Relaxed structures from a DFT study of Re on Mg's site in MgZnO2 (Pmc21)

They can include metastable forms and reference structures, such as a clean host or a free molecule. Learned potentials proposed many of the starting structures, and made any amorphous part.

A periodic cell (Mg15O32ReZn16, charge -1, net moment 2 μB), relaxed in DD-RSH-CAM with forces of up to 0.25 eV/Å left:
64
Lattice="-6.5291 5.614 5.1527 -6.5291 5.614 -5.1527 -6.5291 -5.614 5.1527" pbc="T T T"
Mg -6.503 4.671 -2.334
O -9.797 6.527 -2
O -8.177 3.756 -1.945
O -4.904 3.658 -1.844
Zn -11.351 9.359 -0.077
Mg -9.83 0.932 -0.017
Mg -6.546 0.924 -0.032
Mg -3.26 0.875 -0.035
Zn -11.475 3.79 -0.043
Mg -9.808 6.577 -0.023
Re -13.091 0.468 0.096
Zn -8.204 3.725 0.066
Zn -4.882 3.714 0.11
O -8.176 1.821 0.557
O -4.894 1.798 0.578
O -11.396 1.969 0.55
O -9.835 4.731 0.569
O -13.102 4.751 0.559
O -11.446 7.505 0.568
O -6.549 4.673 0.659
O -12.002 -0.453 1.234
Mg -3.277 -0.964 2.55
Mg -9.956 -0.948 2.454
Mg -6.587 -0.945 2.535
Zn -14.686 1.828 2.512
Zn -11.496 1.818 2.522
Zn -4.918 1.826 2.548
Mg -9.871 4.631 2.529
Mg -13.087 4.657 2.519
Zn -14.725 7.511 2.541
Zn -8.23 1.817 2.551
Mg -16.313 4.668 2.577
Zn -11.466 7.464 2.585
Mg -6.6 4.636 2.673
O -8.271 3.692 3.027
O -8.246 -1.822 3.107
O -4.942 -1.828 3.129
O -14.688 3.711 3.083
O -11.493 3.728 3.129
O -4.888 3.726 3.092
O -13.108 6.515 3.146
O -9.86 0.882 3.169
O -6.561 0.914 3.16
O -16.349 6.539 3.162
O -9.849 6.491 3.153
O -13.122 0.954 3.314
Zn -8.178 -1.846 5.083
Mg -9.816 0.963 5.14
Mg -6.575 1.009 5.125
Zn -14.625 3.688 5.086
Zn -11.459 3.695 5.122
Zn -8.133 3.917 5.09
Mg -13.088 0.934 5.249
O -8.132 -3.776 5.608
O -16.183 4.648 5.632
O -8.195 1.933 5.704
O -13.061 4.679 5.726
O -9.78 -0.906 5.777
O -14.719 1.839 5.77
O -11.455 1.829 5.784
O -9.906 4.658 5.752
Zn -14.779 1.896 7.755
Zn -11.458 1.887 7.775
O -13.135 0.964 8.379

A periodic cell (Mg15O32ReZn16, charge -2, net moment 1 μB), relaxed in DD-RSH-CAM:
64
Lattice="-6.5291 5.614 5.1527 -6.5291 5.614 -5.1527 -6.5291 -5.614 5.1527" pbc="T T T"
Mg -6.53 4.701 -2.336
O -9.782 6.506 -2.008
O -8.189 3.745 -1.921
O -4.939 3.642 -1.818
Zn -11.453 9.45 -0.155
Zn -11.482 3.823 -0.058
Mg -9.884 0.893 -0.031
Mg -6.568 0.909 -0.048
Mg -3.248 0.87 -0.047
Mg -9.813 6.601 -0.03
Zn -8.208 3.72 0.087
Zn -4.892 3.698 0.139
Re -12.936 0.415 0.159
O -11.409 2.013 0.54
O -13.108 4.772 0.545
O -11.452 7.543 0.544
O -8.207 1.801 0.552
O -4.91 1.761 0.552
O -9.84 4.744 0.573
O -6.558 4.659 0.689
O -11.839 -0.298 1.421
Mg -10.011 -0.937 2.426
Zn -14.653 1.791 2.44
Mg -6.607 -0.953 2.519
Mg -3.27 -0.975 2.538
Zn -11.512 1.794 2.535
Zn -4.902 1.783 2.522
Mg -13.08 4.646 2.505
Mg -9.856 4.629 2.537
Zn -14.725 7.51 2.538
Zn -8.233 1.828 2.554
Mg -16.295 4.653 2.565
Zn -11.478 7.477 2.561
Mg -6.559 4.641 2.722
O -8.251 3.7 3.044
O -4.851 3.668 2.982
O -8.278 -1.795 3.088
O -4.951 -1.827 3.115
O -6.564 0.905 3.147
O -14.671 3.689 3.058
O -11.483 3.721 3.126
O -16.339 6.534 3.144
O -13.112 6.503 3.133
O -9.873 6.488 3.143
O -9.849 0.897 3.185
O -13.139 0.976 3.393
Zn -8.193 -1.846 5.069
Mg -9.818 0.969 5.149
Mg -6.574 1.031 5.112
Zn -14.629 3.656 5.061
Zn -11.449 3.687 5.123
Zn -8.039 3.941 5.151
Mg -13.098 0.927 5.31
O -8.163 -3.745 5.574
O -16.181 4.612 5.596
O -8.197 1.928 5.707
O -9.891 4.648 5.742
O -13.065 4.664 5.71
O -9.787 -0.896 5.765
O -14.73 1.836 5.798
O -11.453 1.831 5.809
Zn -14.79 1.904 7.791
Zn -11.483 1.859 7.813
O -13.165 0.965 8.371

A periodic cell (Mg15O32ReZn16, charge -3), relaxed in DD-RSH-CAM with forces of up to 0.12 eV/Å left:
64
Lattice="-6.5291 5.614 5.1527 -6.5291 5.614 -5.1527 -6.5291 -5.614 5.1527" pbc="T T T"
Mg -6.52 4.725 -2.458
O -9.784 6.5 -2.008
O -8.178 3.741 -1.909
O -4.957 3.634 -1.843
Mg -6.587 0.897 -0.051
Mg -3.234 0.856 -0.053
Zn -11.492 3.868 -0.087
Zn -11.543 9.46 -0.132
Mg -9.954 0.854 -0.001
Mg -9.809 6.602 -0.034
Zn -8.203 3.709 0.088
Zn -4.91 3.695 0.122
Re -12.903 0.414 0.202
O -4.921 1.748 0.535
O -11.476 2.061 0.451
O -13.124 4.791 0.54
O -11.452 7.514 0.543
O -8.237 1.775 0.55
O -9.839 4.746 0.571
O -6.561 4.634 0.713
O -11.654 -0.076 1.528
Mg -10.018 -0.919 2.425
Zn -14.639 1.767 2.431
Mg -6.612 -0.957 2.506
Mg -3.248 -0.975 2.526
Zn -11.498 1.756 2.52
Zn -4.895 1.78 2.509
Mg -13.08 4.634 2.495
Mg -9.852 4.62 2.536
Zn -8.223 1.831 2.557
Mg -16.308 4.639 2.582
Zn -14.723 7.509 2.555
Zn -11.48 7.467 2.552
Mg -6.563 4.65 2.762
O -4.856 3.65 2.976
O -14.669 3.681 3.048
O -8.251 3.694 3.022
O -8.28 -1.796 3.087
O -4.944 -1.8 3.089
O -6.556 0.897 3.137
O -11.483 3.702 3.106
O -13.11 6.486 3.137
O -9.874 6.482 3.137
O -9.795 0.905 3.236
O -16.334 6.523 3.159
O -13.155 0.975 3.431
Zn -14.636 3.629 5.048
Zn -8.208 -1.838 5.072
Mg -6.583 1.046 5.105
Zn -11.452 3.67 5.11
Mg -9.809 0.976 5.178
Zn -7.988 4.006 5.186
Mg -13.093 0.901 5.341
O -8.206 -3.713 5.591
O -16.193 4.559 5.581
O -8.194 1.925 5.733
O -13.074 4.65 5.699
O -9.912 4.642 5.738
O -9.807 -0.896 5.774
O -14.73 1.821 5.807
O -11.449 1.831 5.816
Zn -14.773 1.891 7.805
Zn -11.471 1.87 7.835
O -13.135 0.969 8.308

A periodic cell (Mg15O32ReZn16, charge -3), relaxed in DD-RSH-CAM with forces of up to 0.22 eV/Å left:
64
Lattice="-6.5291 5.614 5.1527 -6.5291 5.614 -5.1527 -6.5291 -5.614 5.1527" pbc="T T T"
Mg -6.526 4.739 -2.384
O -9.812 6.473 -1.97
O -8.18 3.749 -1.931
O -4.956 3.622 -1.809
Zn -11.444 9.44 -0.203
Mg -6.597 0.89 -0.062
Zn -11.489 3.846 -0.081
Mg -9.922 0.834 -0.047
Mg -3.271 0.88 -0.033
Mg -9.804 6.579 -0.011
Re -12.764 0.327 0.054
Zn -8.208 3.702 0.071
Zn -4.898 3.682 0.156
O -11.429 2.025 0.423
O -4.958 1.728 0.533
O -8.232 1.778 0.533
O -13.112 4.786 0.544
O -11.432 7.508 0.544
O -9.837 4.723 0.582
O -6.572 4.645 0.684
O -11.745 -0.097 1.619
Mg -10.044 -0.906 2.448
Mg -6.615 -0.962 2.521
Mg -3.257 -0.978 2.522
Zn -11.54 1.743 2.498
Zn -4.902 1.734 2.5
Zn -14.707 1.834 2.48
Zn -8.232 1.823 2.539
Mg -13.078 4.637 2.499
Mg -9.849 4.61 2.546
Zn -14.695 7.516 2.532
Zn -11.465 7.475 2.552
Mg -6.534 4.601 2.709
O -4.819 3.615 2.88
O -8.24 3.691 3.021
O -8.276 -1.805 3.106
O -4.943 -1.817 3.089
O -6.571 0.89 3.144
O -14.677 3.741 3.105
O -11.485 3.692 3.106
O -16.3 6.544 3.122
O -13.097 6.491 3.126
O -9.815 0.931 3.223
O -9.865 6.471 3.152
O -13.223 1.003 3.431
Zn -8.237 -1.802 5.089
Mg -6.565 1.042 5.106
Zn -14.626 3.637 5.086
Zn -11.442 3.689 5.108
Mg -9.811 1.01 5.161
Zn -7.958 3.955 5.152
Mg -13.101 0.918 5.336
O -16.166 4.573 5.643
O -8.394 -3.593 5.729
O -8.178 1.938 5.711
O -9.871 4.641 5.726
O -13.057 4.654 5.715
O -9.828 -0.836 5.758
O -14.733 1.821 5.833
O -11.457 1.847 5.806
Mg -9.769 -0.949 7.698
Zn -14.78 1.892 7.822
Zn -11.453 1.86 7.82
O -13.125 0.941 8.312

A periodic cell (Mg15O32ReZn16, charge +1, net moment 4 μB), relaxed in DD-RSH-CAM with forces of up to 0.15 eV/Å left:
64
Lattice="-6.5291 5.614 5.1527 -6.5291 5.614 -5.1527 -6.5291 -5.614 5.1527" pbc="T T T"
Mg -6.526 4.627 -2.459
O -8.175 3.748 -1.989
O -4.877 3.748 -1.989
O -9.771 6.543 -1.988
Zn -11.3 9.257 -0.064
Mg -9.795 0.966 -0.017
Mg -6.526 0.972 -0.012
Mg -3.257 0.966 -0.017
Zn -8.17 3.739 0.002
Zn -4.882 3.739 0.002
Zn -11.442 3.85 -0.041
Mg -9.767 6.551 -0.008
Re -13.055 0.734 0.248
O -11.508 1.939 0.572
O -8.176 1.856 0.575
O -4.876 1.857 0.576
O -13.055 4.738 0.612
O -9.79 4.696 0.6
O -6.526 4.681 0.582
O -11.397 7.439 0.58
O -13.055 10.081 0.604
Mg -6.526 4.633 2.544
Mg -9.797 -0.941 2.568
Mg -6.526 -0.926 2.555
Mg -3.255 -0.941 2.568
Zn -8.161 1.855 2.557
Zn -4.891 1.855 2.557
Mg -13.055 4.696 2.579
Mg -9.79 4.684 2.564
Zn -14.698 7.479 2.575
Zn -11.412 7.479 2.575
Zn -14.673 1.9 2.671
Zn -11.437 1.9 2.671
O -8.155 -1.834 3.142
O -4.897 -1.834 3.142
O -8.168 3.746 3.137
O -4.884 3.746 3.137
O -13.055 0.915 3.24
O -9.81 0.929 3.165
O -6.526 0.933 3.177
O -14.687 3.783 3.164
O -11.423 3.783 3.164
O -16.338 6.545 3.185
O -9.772 6.545 3.185
O -13.055 6.558 3.176
Zn -8.139 -1.764 5.112
Mg -9.814 0.937 5.144
Mg -6.526 0.977 5.146
Zn -8.282 3.643 5.088
Mg -13.055 0.957 5.211
Zn -14.676 3.775 5.159
Zn -11.435 3.775 5.16
O -8.073 -3.675 5.724
O -8.184 1.825 5.733
O -14.693 1.885 5.729
O -11.417 1.885 5.729
O -13.056 4.725 5.749
O -9.791 -0.917 5.752
O -16.34 4.721 5.75
O -9.771 4.721 5.75
Mg -9.791 -0.93 7.717
Zn -14.686 1.889 7.721
Zn -11.424 1.89 7.722
O -13.055 0.895 8.278

A periodic cell (Mg15O32ReZn16, charge +2, net moment 3 μB), relaxed in DD-RSH-CAM with forces of up to 0.14 eV/Å left:
64
Lattice="-6.5291 5.614 5.1527 -6.5291 5.614 -5.1527 -6.5291 -5.614 5.1527" pbc="T T T"
Mg -6.526 4.488 -2.588
Mg -9.776 4.675 -2.575
O -8.171 3.74 -1.973
O -4.881 3.739 -1.973
O -9.753 6.545 -1.968
Zn -11.442 3.897 -0.053
Zn -11.283 9.257 -0.072
Mg -9.773 0.96 -0.026
Mg -6.526 0.972 -0.005
Mg -3.279 0.96 -0.026
Zn -8.168 3.737 0.021
Zn -4.884 3.737 0.022
Mg -13.055 6.603 0.01
Mg -9.763 6.559 0.015
Re -13.054 0.801 0.321
O -11.488 1.974 0.499
O -13.055 10.122 0.521
O -8.173 1.858 0.588
O -4.879 1.858 0.588
O -9.785 4.704 0.604
O -6.526 4.71 0.64
O -13.055 4.75 0.626
O -11.393 7.452 0.596
O -13.055 0.841 2.41
Mg -9.806 -0.939 2.577
Mg -6.526 -0.912 2.552
Zn -8.157 1.845 2.568
Zn -4.896 1.845 2.568
Zn -14.758 1.942 2.567
Zn -11.352 1.942 2.567
Mg -6.526 4.603 2.633
Mg -13.055 4.691 2.592
Mg -9.799 4.676 2.565
Zn -14.698 7.463 2.585
Zn -11.412 7.463 2.585
O -8.152 -1.827 3.135
O -4.901 -1.827 3.135
O -8.186 3.736 3.139
O -4.866 3.736 3.139
O -9.828 0.931 3.184
O -6.526 0.935 3.194
O -14.681 3.759 3.184
O -11.429 3.759 3.184
O -16.338 6.531 3.185
O -9.772 6.531 3.185
O -13.055 6.552 3.185
Zn -8.139 -1.717 5.099
Zn -8.299 3.643 5.081
Mg -9.818 0.945 5.167
Zn -14.676 3.777 5.184
Zn -11.434 3.777 5.184
Mg -13.055 0.951 5.388
O -8.093 -3.64 5.652
O -8.189 1.838 5.749
O -13.055 4.721 5.749
O -9.796 -0.911 5.757
O -14.665 1.869 5.784
O -11.445 1.869 5.784
O -16.338 4.725 5.76
O -9.773 4.724 5.76
Mg -9.783 -0.938 7.718
Zn -14.704 1.899 7.808
Zn -11.406 1.899 7.808
O -13.055 0.851 8.592

A periodic cell (Mg15O32ReZn16, charge +4, net moment 1 μB), relaxed in HSE06 with forces of up to 0.39 eV/Å left:
64
Lattice="-6.5291 5.614 5.1527 -6.5291 5.614 -5.1527 -6.5291 -5.614 5.1527" pbc="T T T"
Mg -9.779 4.666 -2.557
Mg -6.528 4.565 -2.543
O -8.16 3.759 -1.965
O -4.896 3.76 -1.966
O -9.786 6.528 -1.941
Zn -11.418 3.949 -0.058
Zn -11.231 9.234 -0.061
Mg -9.668 0.894 -0.046
Mg -3.395 0.892 -0.047
Mg -6.53 0.982 0.023
Zn -8.149 3.733 0.023
Zn -4.908 3.734 0.022
Mg -9.801 6.542 0.044
Mg -13.057 6.588 0.029
Re -13.064 0.974 0.287
O -11.468 1.765 0.46
O -13.051 10.381 0.539
O -8.164 1.874 0.619
O -4.895 1.874 0.618
O -13.057 4.674 0.634
O -9.788 4.671 0.612
O -11.421 7.465 0.629
O -6.528 4.721 0.658
O -13.06 0.955 2.448
Mg -9.808 -0.943 2.595
Mg -6.527 -0.931 2.56
Zn -8.135 1.847 2.589
Zn -4.922 1.847 2.588
Mg -9.792 4.647 2.568
Mg -6.527 4.576 2.638
Mg -13.056 4.682 2.614
Zn -14.661 7.484 2.61
Zn -11.456 7.486 2.609
Zn -14.776 1.917 2.796
Zn -11.338 1.919 2.78
O -8.151 -1.86 3.169
O -4.905 -1.861 3.172
O -9.8 0.917 3.214
O -6.528 0.909 3.218
O -8.176 3.739 3.182
O -4.877 3.737 3.18
O -14.684 3.754 3.184
O -11.429 3.754 3.186
O -16.321 6.517 3.168
O -13.057 6.539 3.208
O -9.792 6.518 3.168
Zn -8.168 -1.655 5.091
Zn -8.352 3.62 5.093
Mg -9.787 0.933 5.199
Zn -14.662 3.787 5.183
Zn -11.452 3.783 5.184
Mg -13.056 0.953 5.362
O -8.119 -3.845 5.597
O -14.682 1.867 5.747
O -9.798 -0.941 5.763
O -11.434 1.867 5.753
O -8.163 1.851 5.782
O -16.319 4.696 5.781
O -13.056 4.716 5.758
O -9.794 4.696 5.781
Mg -9.792 -0.966 7.72
Zn -14.858 1.96 7.703
Zn -11.269 1.952 7.714
O -13.045 0.868 8.733

A periodic cell (Mg15O32ReZn16, charge +3, net moment 2 μB), relaxed in HSE06 with forces of up to 0.11 eV/Å left:
64
Lattice="-6.5291 5.614 5.1527 -6.5291 5.614 -5.1527 -6.5291 -5.614 5.1527" pbc="T T T"
Mg -6.526 4.549 -2.564
Mg -9.785 4.663 -2.573
O -8.162 3.756 -1.978
O -4.89 3.756 -1.978
O -9.79 6.532 -1.951
Mg -9.702 0.922 -0.056
Mg -3.35 0.922 -0.056
Zn -11.423 3.905 -0.073
Zn -11.253 9.254 -0.08
Mg -6.526 0.979 -0.003
Zn -8.152 3.742 0.014
Zn -4.901 3.742 0.014
Mg -13.055 6.582 0.014
Mg -9.788 6.554 0.036
Re -13.054 0.935 0.328
O -11.453 1.836 0.487
O -13.056 10.328 0.513
O -8.162 1.874 0.596
O -4.89 1.874 0.596
O -13.055 4.682 0.621
O -9.795 4.676 0.597
O -6.526 4.729 0.631
O -11.419 7.474 0.603
Mg -6.526 -0.931 2.547
O -13.055 0.931 2.478
Mg -9.796 -0.951 2.58
Zn -8.134 1.853 2.571
Zn -4.918 1.853 2.571
Mg -6.526 4.639 2.63
Mg -13.055 4.678 2.602
Mg -9.794 4.661 2.557
Zn -14.679 7.481 2.588
Zn -11.431 7.481 2.588
Zn -14.792 1.924 2.684
Zn -11.318 1.924 2.684
O -8.148 -1.86 3.145
O -4.904 -1.859 3.145
O -9.791 0.918 3.201
O -6.526 0.916 3.199
O -8.17 3.747 3.151
O -4.882 3.747 3.151
O -14.687 3.752 3.179
O -11.423 3.752 3.179
O -16.326 6.529 3.153
O -13.055 6.546 3.18
O -9.784 6.529 3.154
Zn -8.158 -1.711 5.08
Zn -8.328 3.64 5.072
Mg -9.794 0.939 5.188
Zn -14.669 3.771 5.181
Zn -11.442 3.771 5.181
Mg -13.055 0.962 5.301
O -8.127 -3.779 5.639
O -9.786 -0.939 5.749
O -13.055 4.717 5.74
O -14.672 1.865 5.755
O -11.439 1.865 5.755
O -8.162 1.86 5.756
O -16.326 4.708 5.76
O -9.784 4.709 5.76
Mg -9.787 -0.953 7.71
Zn -14.729 1.895 7.759
Zn -11.382 1.895 7.759
O -13.055 0.918 8.637

A periodic cell (Mg15O32ReZn16, charge +4, atomic moments summing to 1 μB), relaxed in r2SCAN with forces of up to 0.16 eV/Å left:
64
Lattice="-6.5291 5.614 5.1527 -6.5291 5.614 -5.1527 -6.5291 -5.614 5.1527" pbc="T T T"
Mg -9.782 4.661 -2.562
Mg -6.528 4.556 -2.529
O -8.168 3.751 -1.967
O -4.887 3.751 -1.967
O -9.797 6.521 -1.94
Zn -11.414 3.945 -0.061
Zn -11.241 9.236 -0.062
Mg -9.682 0.901 -0.042
Mg -3.378 0.899 -0.043
Mg -6.529 0.988 0.023
Zn -8.149 3.733 0.02
Zn -4.907 3.734 0.019
Mg -9.8 6.542 0.042
Mg -13.057 6.586 0.033
Re -13.061 0.962 0.31
O -11.457 1.782 0.502
O -8.167 1.872 0.618
O -4.892 1.873 0.618
O -13.056 4.672 0.631
O -9.786 4.671 0.613
O -6.528 4.731 0.635
O -11.419 7.462 0.629
O -13.053 10.358 0.571
O -13.06 0.951 2.539
Mg -9.804 -0.949 2.591
Mg -6.527 -0.933 2.561
Zn -8.132 1.846 2.591
Zn -4.925 1.847 2.589
Mg -9.785 4.647 2.567
Mg -6.528 4.597 2.616
Mg -13.056 4.683 2.608
Zn -14.669 7.479 2.612
Zn -11.446 7.48 2.61
Zn -14.792 1.928 2.788
Zn -11.323 1.928 2.78
O -8.148 -1.866 3.166
O -4.908 -1.868 3.167
O -9.79 0.91 3.215
O -6.528 0.904 3.225
O -8.166 3.742 3.177
O -4.888 3.742 3.176
O -14.686 3.767 3.183
O -11.427 3.767 3.184
O -16.335 6.516 3.17
O -13.057 6.539 3.208
O -9.778 6.517 3.169
Zn -8.17 -1.661 5.089
Zn -8.344 3.62 5.091
Mg -9.788 0.931 5.197
Zn -14.661 3.788 5.183
Zn -11.453 3.786 5.184
Mg -13.057 0.955 5.263
O -8.13 -3.828 5.644
O -14.676 1.865 5.73
O -11.44 1.866 5.736
O -9.799 -0.941 5.764
O -8.165 1.847 5.783
O -16.323 4.697 5.778
O -13.057 4.723 5.76
O -9.79 4.697 5.778
Mg -9.799 -0.967 7.719
Zn -11.284 1.946 7.695
Zn -14.839 1.953 7.686
O -13.051 0.881 8.737

A periodic cell (Mg15O32ReZn16, charge +4, net moment 1 μB), relaxed in DD-RSH-CAM with forces of up to 0.15 eV/Å left:
64
Lattice="-6.5291 5.614 5.1527 -6.5291 5.614 -5.1527 -6.5291 -5.614 5.1527" pbc="T T T"
Mg -9.767 4.684 -2.561
Mg -6.528 4.578 -2.54
O -8.153 3.766 -1.971
O -4.903 3.766 -1.972
O -9.774 6.535 -1.935
Mg -3.404 0.874 -0.051
Zn -11.417 3.97 -0.065
Zn -11.235 9.238 -0.061
Mg -9.657 0.876 -0.05
Mg -6.529 0.969 0.019
Zn -8.155 3.732 0.025
Zn -4.901 3.732 0.025
Mg -9.795 6.541 0.042
Mg -13.057 6.592 0.022
Re -13.061 0.955 0.28
O -11.486 1.744 0.45
O -13.054 10.387 0.548
O -8.164 1.864 0.608
O -4.894 1.864 0.608
O -13.057 4.686 0.63
O -9.787 4.68 0.618
O -11.416 7.461 0.617
O -6.528 4.706 0.681
O -13.058 0.955 2.405
Mg -9.819 -0.927 2.592
Mg -6.527 -0.919 2.562
Zn -8.145 1.838 2.583
Zn -4.912 1.837 2.583
Mg -6.527 4.536 2.648
Mg -13.057 4.689 2.609
Mg -9.796 4.657 2.569
Zn -14.654 7.484 2.602
Zn -11.462 7.484 2.601
Zn -14.766 1.92 2.768
Zn -11.347 1.922 2.756
O -8.163 -1.839 3.165
O -4.894 -1.84 3.167
O -9.812 0.923 3.219
O -6.528 0.915 3.217
O -8.188 3.732 3.178
O -4.866 3.73 3.177
O -14.683 3.755 3.182
O -11.431 3.755 3.183
O -16.309 6.521 3.178
O -13.057 6.538 3.21
O -9.805 6.522 3.177
Zn -8.169 -1.637 5.085
Zn -8.35 3.622 5.092
Mg -9.793 0.93 5.196
Zn -14.657 3.786 5.182
Zn -11.457 3.783 5.182
Mg -13.057 0.94 5.465
O -8.099 -3.868 5.591
O -9.799 -0.933 5.77
O -8.169 1.846 5.77
O -14.681 1.865 5.762
O -11.435 1.865 5.767
O -16.317 4.691 5.782
O -13.057 4.713 5.768
O -9.797 4.691 5.781
Mg -9.788 -0.956 7.722
Zn -14.886 1.978 7.714
Zn -11.238 1.972 7.722
O -13.046 0.841 8.753

A periodic cell (Mg15O32ReZn16, charge +3, net moment 2 μB), relaxed in DD-RSH-CAM with forces of up to 0.10 eV/Å left:
64
Lattice="-6.5291 5.614 5.1527 -6.5291 5.614 -5.1527 -6.5291 -5.614 5.1527" pbc="T T T"
Mg -6.526 4.566 -2.572
Mg -9.78 4.673 -2.575
O -8.154 3.766 -1.985
O -4.898 3.766 -1.985
O -9.779 6.535 -1.951
Mg -9.693 0.908 -0.056
Mg -3.359 0.908 -0.056
Zn -11.421 3.912 -0.072
Zn -11.257 9.255 -0.077
Mg -6.526 0.969 -0.003
Zn -8.153 3.738 0.014
Zn -4.899 3.738 0.014
Mg -13.055 6.58 0.01
Mg -9.785 6.551 0.031
Re -13.055 0.93 0.305
O -11.46 1.825 0.468
O -13.055 10.338 0.504
O -8.162 1.864 0.591
O -4.89 1.864 0.592
O -13.055 4.688 0.62
O -9.791 4.682 0.602
O -11.417 7.466 0.597
O -6.526 4.717 0.652
O -13.055 0.933 2.415
Mg -6.526 -0.923 2.548
Mg -9.802 -0.941 2.578
Zn -8.14 1.849 2.571
Zn -4.912 1.849 2.571
Mg -6.526 4.62 2.642
Mg -13.055 4.684 2.598
Mg -9.796 4.667 2.558
Zn -14.674 7.483 2.586
Zn -11.436 7.483 2.586
Zn -14.782 1.926 2.66
Zn -11.328 1.926 2.66
O -8.154 -1.843 3.145
O -4.898 -1.842 3.145
O -9.802 0.921 3.202
O -6.526 0.917 3.2
O -8.177 3.747 3.151
O -4.876 3.747 3.151
O -14.685 3.755 3.174
O -11.425 3.755 3.174
O -16.315 6.526 3.165
O -13.055 6.544 3.186
O -9.795 6.526 3.165
Zn -8.16 -1.703 5.081
Zn -8.325 3.641 5.075
Mg -9.797 0.936 5.184
Zn -14.666 3.766 5.18
Zn -11.444 3.766 5.18
Mg -13.055 0.954 5.408
O -8.121 -3.789 5.621
O -8.164 1.852 5.749
O -13.055 4.714 5.746
O -9.79 -0.933 5.754
O -14.676 1.861 5.771
O -11.434 1.861 5.771
O -16.323 4.705 5.762
O -9.787 4.705 5.762
Mg -9.786 -0.947 7.711
Zn -14.747 1.905 7.778
Zn -11.363 1.906 7.778
O -13.055 0.912 8.623

A periodic cell (Mg15O32ReZn16, charge +4, atomic moments summing to 1 μB), relaxed in r2SCAN with forces of up to 0.21 eV/Å left:
64
Lattice="-6.5291 5.614 5.1527 -6.5291 5.614 -5.1527 -6.5291 -5.614 5.1527" pbc="T T T"
Mg -9.778 4.665 -2.56
Mg -6.528 4.562 -2.546
O -8.162 3.757 -1.969
O -4.893 3.757 -1.969
O -9.785 6.524 -1.94
Zn -11.417 3.953 -0.061
Zn -11.243 9.241 -0.056
Mg -9.674 0.898 -0.043
Mg -3.387 0.896 -0.044
Mg -6.529 0.987 0.025
Zn -8.15 3.733 0.019
Zn -4.906 3.734 0.019
Mg -9.799 6.546 0.041
Mg -13.057 6.591 0.029
Re -13.062 0.972 0.284
O -11.456 1.782 0.465
O -13.053 10.365 0.544
O -8.165 1.873 0.618
O -4.893 1.874 0.617
O -13.056 4.68 0.633
O -9.785 4.675 0.611
O -11.42 7.464 0.627
O -6.528 4.715 0.661
O -13.059 0.951 2.449
Mg -9.807 -0.944 2.593
Mg -6.527 -0.934 2.56
Zn -8.137 1.842 2.589
Zn -4.92 1.842 2.588
Mg -9.79 4.641 2.566
Mg -6.527 4.566 2.638
Mg -13.056 4.683 2.61
Zn -14.662 7.483 2.609
Zn -11.455 7.484 2.608
Zn -14.776 1.92 2.775
Zn -11.337 1.923 2.764
O -8.152 -1.858 3.167
O -4.904 -1.86 3.169
O -9.801 0.914 3.214
O -6.528 0.904 3.221
O -8.178 3.733 3.181
O -4.876 3.732 3.18
O -14.682 3.756 3.183
O -11.43 3.757 3.184
O -16.317 6.509 3.172
O -13.057 6.538 3.211
O -9.797 6.51 3.171
Zn -8.168 -1.654 5.09
Zn -8.342 3.625 5.097
Mg -9.789 0.935 5.196
Zn -14.661 3.789 5.182
Zn -11.453 3.786 5.183
Mg -13.057 0.956 5.404
O -8.131 -3.829 5.605
O -9.8 -0.937 5.764
O -8.165 1.849 5.78
O -14.688 1.873 5.753
O -11.428 1.873 5.758
O -16.321 4.698 5.781
O -13.057 4.721 5.76
O -9.792 4.698 5.781
Mg -9.794 -0.972 7.718
Zn -11.262 1.949 7.72
Zn -14.865 1.958 7.71
O -13.049 0.865 8.709
